Mg4Cu3Ga (space group P4/mmm); MS-B86bl; calculated bandgap: 0.00 eV
Ba3Sb2 (space group P-3m1); PBEsol (remark: doubtful: the gap is so narrow that the bands may be crossed or inverted); calculated bandgap: 0.09 eV
LaPt2Al2 (space group I4/mmm); PBEsol; bulk modulus K: 126 GPa
LaIrAl (space group P-62m, hexagonal); SevenNet-0 (machine-learned potential); elastic constant C44: 23.28 GPa; polycrystalline Poisson's ratio ν (Hill average): 0.409; polycrystalline longitudinal sound velocity: 3.799 km/s; vt (polycrystal): 1.493 km/s; Debye temperature from elastic wave velocities: 182.2 K
BePbZnCdS4 (space group I-4, tetragonal); PBEsol; one-third of the trace of the high-frequency dielectric tensor: 7.436; directionally averaged long-wavelength refractive index: 2.727
two-layer pseudowollastonite (calcium metasilicate) (space group C2/c, monoclinic), uniaxial strain ε = +1.2% along [001]; M06-SX; calculated bandgap: 6.77 eV
rock-salt indium arsenide (space group Fm-3m, cubic), -1% (001) biaxial strain; HISS; DOS near EF (about ±0.2 eV): 0.449 states/eV per atom; average band velocity magnitude at EF: 9.000 10⁵ m/s; strain-induced change in total energy: 2.145 meV per atom; ⟨σ∥⟩ (tension positive): -1.611 GPa
Hf2Pb2CGe3 (space group Pmm2); r2SCAN (remark: without LO-TO splitting); maximum zone-center phonon frequency (no LO-TO splitting): 612 cm-1
Sr6Cu2AuBi3 (space group Immm, orthorhombic), lattice fixed to that of Ca6Cu2AuBi3; HSE06; calculated bandgap: 0.19 eV
Nb2Cu (space group P4/nmm, tetragonal); r2SCAN; DOS near EF (about ±0.2 eV): 0.726 states/eV per atom; isotropically averaged Drude plasma energy: 4.949 eV; intraband plasma energy for polarisation parallel to the basal plane: 5.263 eV; c-axis unscreened plasma energy: 4.253 eV; (ρλ)_avg over directions: 10.19 10⁻¹⁶ Ω m²; basal-plane ρλ: 8.856 10⁻¹⁶ Ω m²
BaRhIrSi2 (space group I-4m2); r2SCAN; basal-plane ρe-ph at room temperature: 24.57 uOhm cm; phonon resistivity ρph parallel to c at room temperature: 10.76 uOhm cm; EPC constant λ: 0.154; electronic MFP λe (T = 300 K): 17.88 nm
CaHgC4N4S4 (space group I-4, tetragonal); r2SCAN; lowest zone-center optical phonon frequency (negative if imaginary): -62.97 cm-1; one-third of the trace of the high-frequency dielectric tensor: 3.445; directionally averaged long-wavelength refractive index: 1.856; refractive index difference ne − no: -0.221
wurtzite-kesterite silver zinc tin sulfide; HSE06; calculated Eg^dir: 1.831 eV
Mn4PtNi (space group Cmmm); PBEsol (remark: doubtful); DOS near EF (about ±0.2 eV): 1.155 states/eV per atom; spin polarization near the Fermi level: -2.07 %; G_VRH: 119.1 GPa; Hill-averaged Young's modulus: 287.9 GPa; maximum spin magnetic moment on a single atom: 2.175 μB; polycrystalline Poisson's ratio ν (Hill average): 0.209
stannite-type copper cadmium tin sulfide; BLYP; calculated bandgap: 0.00 eV [experiment: band gap = 1.39 eV (tetragonal)]
RbYTe2 (space group P63/mmc); r2SCAN; lowest zone-center optical phonon frequency (negative if imaginary): 29.27 cm-1; Tr(κL)/3 at room temperature: 2.443 W/m-K; lattice contribution to the thermal conductivity normal to the c axis at room temperature: 2.900 W/m-K; c-axis phonon thermal conductivity κph at room temperature: 1.529 W/m-K; mean κ_lat of the monoisotopic crystal at room temperature: 2.469 W/m-K